Simulation summary

We ran PBEsol on Ta2RhCu5 intermetallic (space group Amm2) and found that its DOS within ~0.4 eV of E_F is 0.726 states/eV per atom.